Computed values

compound  space group  theory  formation energy [eV/atom]
Bi2HgSe4  C2/m, monoclinic  r2SCAN+rVV10  -0.39
K4Na2S3  Ama2, orthorhombic  r2SCAN+rVV10  -1.27
BaRu2Ge2  I4/mmm  r2SCAN meta-GGA  -0.51
Br6FeIr  P-31c, trigonal  r2SCAN+U+rVV10  -0.53